First-principles data

rhombohedral Ga₂AlBN₄ (R3m, #160)
functional: DFT (r2SCAN)
hole mass (harmonic mean over directions): 0.553 m_e

monoclinic GeSeSO₈ (Cm, #8)
functional: rVV10
bulk modulus: 22 GPa

trigonal Rb₂PdF₆ (P3̄m1, #164)
functional: vdW-DF2
energy of formation: -2.40 eV per atom

trigonal SrBi₂O₆ (P3̄1m, #162), +1.5% biaxial strain in the (10-10) plane
functional: SCAN+rVV10
theoretical band gap: 1.60 eV
measured: unstrained SrBi2O6 (P-31m): optical gap 2.0 eV (diffuse reflectance)

orthorhombic K₂PtSe₂ (Immm, #71), +0.75% shear strain between [100] and [010]
functional: DFT-PBEsol
energy relative to the unstrained cell: 0.086 meV/atom
shear stress: 0.138 GPa

monoclinic Sc₂NbVO₇ (Cm, #8)
functional: DFT (r2SCAN)
lattice constant a: 6.398 Å
lattice constant b: 8.923 Å
lattice constant c: 5.274 Å
density: 3.873 g/cm³
mean distance to the nearest neighbour: 1.904 Å
β of the conventional cell: 100.0 °

orthorhombic Ba₂Zn₄Bi₃P (C222, #21)
functional: DFT-PBEsol
remark: without LO-TO splitting
top optical phonon: 209 cm⁻¹

tetragonal Cu₄TiTe₄ (I4̄2m, #121), -0.75% uniaxial strain along [110]
functional: DFT (LDA)
energy relative to the unstrained cell: 0.339 meV/atom
uniaxial stress, positive in tension: -0.635 GPa

tetragonal ScZnAsO (P4/nmm, #129)
functional: DFT (r2SCAN)
lowest optical phonon at the zone centre (negative if imaginary): 22.58 cm⁻¹
mean lattice thermal conductivity at 300 K: 3.021 W/(m K)
lattice thermal conductivity across the c axis at 300 K: 3.620 W/(m K)
mean lattice thermal conductivity at 300 K with a single isotope of each element: 3.028 W/(m K)

hexagonal SeO₃ (P6₃22, #182)
functional: optB88-vdW
theoretical band gap: 0.00 eV

hexagonal Sc₂WB₆ (P6/mmm, #191)
functional: LDA (VWN)
density of states within about 0.2 eV of the Fermi level: 0.119 states/eV per atom

KAg2SbSe4 (I-42m), -0.5% biaxial strain in the (100) plane
functional: HISS
theoretical smallest direct gap: 2.202 eV
energy relative to the unstrained cell: 0.118 meV/atom
mean in-plane stress, positive in tension: -0.128 GPa

rhombohedral Be₂Zn₃S₃Te₂ (R3m, #160)
functional: DFT (r2SCAN)
lowest optical phonon at the zone centre (negative if imaginary): 40.00 cm⁻¹

pyrite-type CdO₂, -1.2% biaxial strain in the (110) plane
functional: PET-OMAD-S (machine-learned potential)
volume: 12.3 Å³ per atom

tetragonal Ag₂ScInS₄ (I4̄, #82), +3.6% shear strain between [001] and [100]
functional: DFT-PBEsol
theoretical smallest direct gap: 1.501 eV

rhombohedral Mg₂SeTe (R3̄m, #166), -0.5% uniaxial strain along [1-100]
functional: hybrid DFT (HSE06)
remark: without LO-TO splitting
top optical phonon: 309 cm⁻¹